DFT results

At the Boltzmann equation in the hybrid HSE06 level, BaSi6N8 in Imm2, #44 shows a relative weight of the Wigner coherence term in κ_lat at room temperature (BTE with the HSE06 hybrid functional) of 1.51 %, an average phonon linewidth-to-frequency ratio at room temperature from the Boltzmann transport equation with HSE06 of 0.53 % and an average lattice thermal conductivity at room temperature (HSE06) of 21.0 W m-1 K-1.
At the Boltzmann equation in the hybrid HSE06 level, α-BaZn2As2 in Pnma, #62 shows a relative weight of the Wigner coherence term in κ_lat at room temperature (BTE with the HSE06 hybrid functional) of 7.96 %, a ratio of κ_L along the most conductive direction to that along the least conductive at room temperature (Boltzmann transport, HSE06) of 1.75, a lowest principal lattice thermal conductivity (LTC) at room temperature from an HSE06 phonon BTE calculation of 1.60 W m-1 K-1, an average phonon linewidth-to-frequency ratio at room temperature from the Boltzmann transport equation with HSE06 of 1.97 %, a HSE06-BTE ⟨κ_l⟩ at room temperature of 2.06 W m-1 K-1 and an average lattice thermal conductivity at room temperature for a grain size of 50 nm (HSE06) of 1.3 W m-1 K-1.
According to Boltzmann equation in the hybrid HSE06, CuV2O6 in P-1 has a relative weight of the Wigner coherence term in κ_lat at room temperature (BTE with the HSE06 hybrid functional) of 9.88 % and an average phonon linewidth-to-frequency ratio at room temperature from the Boltzmann transport equation with HSE06 of 3.13 %.
According to Boltzmann equation in the hybrid HSE06, zinc-blende GeSi in F-43m has a relative weight of the Wigner coherence term in κ_lat at room temperature (BTE with the HSE06 hybrid functional) of 0.23 %, a ratio of κ_L along the most conductive direction to that along the least conductive at room temperature (Boltzmann transport, HSE06) of 1.00, a lowest principal lattice thermal conductivity (LTC) at room temperature from an HSE06 phonon BTE calculation of 136.17 W m-1 K-1, a mode-averaged phonon linewidth normalized by frequency at room temperature with the HSE06 hybrid functional of 0.1 % and an average lattice thermal conductivity at room temperature (HSE06) of 136.17 W m-1 K-1.
At the Boltzmann equation in the hybrid HSE06 level, AgPbF6 in P-1 shows a relative weight of the Wigner coherence term in κ_lat at room temperature (BTE with the HSE06 hybrid functional) of 20.19 % and a mode-averaged phonon linewidth normalized by frequency at room temperature with the HSE06 hybrid functional of 7.5 %.
According to Boltzmann equation in the hybrid HSE06, Ba2MnV2O8(OH) in P21/m has a relative weight of the Wigner coherence term in κ_lat at room temperature (BTE with the HSE06 hybrid functional) of 28.30 % and an average phonon linewidth-to-frequency ratio at room temperature from the Boltzmann transport equation with HSE06 of 3.55 %.
According to Boltzmann equation in the hybrid HSE06, pyrochlore Nd2Pt2O7 has a relative weight of the Wigner coherence term in κ_lat at room temperature (BTE with the HSE06 hybrid functional) of 3.27 %, a ratio of κ_L along the most conductive direction to that along the least conductive at room temperature (Boltzmann transport, HSE06) of 1.00, a lowest principal lattice thermal conductivity (LTC) at room temperature from an HSE06 phonon BTE calculation of 14.25 W m-1 K-1, a mode-averaged phonon linewidth normalized by frequency at room temperature with the HSE06 hybrid functional of 1.5 % and an average lattice thermal conductivity at room temperature (HSE06) of 14.25 W m-1 K-1.
At the Boltzmann equation in the hybrid HSE06 level, ilmenite CdSnO3 in R-3 shows a relative weight of the Wigner coherence term in κ_lat at room temperature (BTE with the HSE06 hybrid functional) of 3.49 %, a ratio of κ_L along the most conductive direction to that along the least conductive at room temperature (Boltzmann transport, HSE06) of 1.46, a lowest principal lattice thermal conductivity (LTC) at room temperature from an HSE06 phonon BTE calculation of 5.64 W m-1 K-1, an average phonon linewidth-to-frequency ratio at room temperature from the Boltzmann transport equation with HSE06 of 1.78 % and an average lattice thermal conductivity at room temperature (HSE06) of 7.4 W m-1 K-1.